Calculated properties

compound & symmetry & system & theory & remark & E$_{ZPL}$ (electron capture, initial charge +3) [eV] & lattice reorganization energy λ (e⁻ capture, initial q = +3) [eV] & mean energy of the phonons coupled to electron capture by a center of charge +3 [meV] & Huang–Rhys factor S (lower bound, electron capture, q = +3) & classical nonradiative multiphonon (NMP) barrier for electron capture in charge state +3 [eV] & spectral width of the emission at T = 300 K (e⁻ capture, initial q = +3) [eV] \\
\hline
ZrO2 & Pca21 & interstitial Mn & r²SCAN with HSE06 band edges & a lower state may be missing & 2.89 & 0.97 & 61 & 15.9 & 0.95 & 0.63 \\